Calculated properties

With PBEsol, we obtain for zinc on the Al sublattice at the Σ5 (210)[001] symmetric tilt grain boundary in L1₂-ordered Al3Sc (solute coverage 0.89 atoms/nm²) (remark: not checked against measurements) a segregation energy from the same sort of site in bulk Al3Sc (negative if bound) at the most stable site of -0.28 eV.